DFT results

* η2-CuAl(001) (Al/Cu-terminated, axes b < c < a) with an adlayer of F atoms, 1.23 nm² surface supercell: r2SCAN+rVV10//rev-vdW-DF2 (remark: not checked against measurements; the surface itself rearranges; may be far too high, as forms that rebuild the surface were set aside) mean formation energy per adsorbate (8.1 per nm², against F2(g)) -4.56 eV
* acac-covered Al-terminated Ni2Al3(10-11) surface, 1.93 nm² cell, acac: acetylacetonate: optB88-vdW//rev-vdW-DF2 (remark: not checked against measurements) mean formation energy per adsorbate (3.6 per nm², against CH4(g), H2O(g) and H2(g)) 2.35 eV
* an adlayer of atomic B on Ir(100), 1.19 nm² cell: rev-vdW-DF2 mean formation energy per adsorbate (0.8 per nm², against BH3(g) and H2(g)) -2.45 eV, mean formation energy per adsorbate (2.5 per nm², against BH3(g) and H2(g)) -2.45 eV, mean formation energy per adsorbate (5.0 per nm², against BH3(g) and H2(g)) -2.44 eV, mean formation energy per adsorbate (7.6 per nm², against BH3(g) and H2(g)) -2.32 eV
* acac-covered Rh(100), 1.16 nm² cell, acac: acetylacetonate: rev-vdW-DF2 (remark: not checked against measurements; a forced packing, past saturation) mean formation energy per adsorbate (5.2 per nm², against CH4(g), H2O(g) and H2(g)) 5.30 eV